Calculated properties

formula  symmetry  theory  R(450 nm) [%]  R(550 nm) [%]  R(633 nm) [%]  R(650 nm) [%]
YZnGa  Immm  r²SCAN  41  42  52  54
LaMg3Ag2  P6/mmm  r²SCAN  64  70  73  74
tetragonal La₂Ni₄Sb₃As  P4̄m2, no. 115  r²SCAN  41  49  49  49
tetragonal BaSnSe₂F  P4/nmm, no. 129  r2SCAN+rVV10  30  30  29  28
Pd2Cu6Ge  C2/m  r²SCAN  57  59  65  66
BaAu6Ga2Ge2  P-1  r²SCAN  55  59  60  60
orthorhombic Y₂NiP  Amm2, no. 38  r²SCAN  45  48  46  45
orthorhombic SrZnGa₂Si  Imm2, no. 44  r²SCAN  59  55  53  53
NiPd2Sn4  C2/m  r²SCAN  61  62  62  61
Ti4Al3  P6/mmm  r²SCAN  51  57  58  59
MgZn4Ga4  I4/mmm  r²SCAN  87  84  82  82
orthorhombic PdPt₂Zn₈  Immm, no. 71  r²SCAN  50  68  75  75